Simulation summary

Ba2In [Pnma] by r2SCAN (remark: the magnetic order is undecided) => net magnetization 0.17 μB per atom